Computed values

Task: estimate the r²SCAN+rVV10 result for the band of the O-H stretch of weakly hydrogen-bonded OH bonded to Si (3 modes per cell) at the reacting site after the step O-H* + SiMe3Cl → O-SiMe2Cl* + CH4 on α-cristobalite SiO2(101) with 4.9 single silanols per nm² (1.6 nm² cell) (remark: such values missed their lab check in r2SCAN+rVV10; the product may have lower forms).
Answer: harmonic freq. (intensity-weighted avg.) 3729 cm^-1 and ω_harm (D in place of H) 2717 cm^-1

Q: What does GGA-PBEsol give for the band of the antisymmetric B-H stretch of BH2 bonded to Si (one mode per cell) at the reacting site after the step BH3(g) → BH2* + H* (at two bonded surface atoms (bare Si and bare Si)) on otherwise H-passivated (110) surface of Si (simulation cell of 1.3 nm²) (remark: the product may have lower forms)?
A: The band position (harmonic approximation) is 2596 cm^-1.